DFT results

hexagonal Al3Cu2RhZr3 (P-62m, #189)
functional: r2SCAN
electron-phonon resistivity at 300 K: 57.6 uOhm cm

orthorhombic AsMo2P (Imm2, #44)
functional: HSE06
ΔHf: -0.47 eV/atom